Q: What does r2SCAN meta-GGA give for KBS2O8 (P4/ncc) (at 600 K)?
A: The frequency at which the normalised accumulated lattice thermal conductivity for 100 nm crystallites reaches 50% is 75 cm⁻¹ and the frequency at which the normalised accumulated lattice thermal conductivity for 100 nm crystallites reaches 90% is 696 cm⁻¹.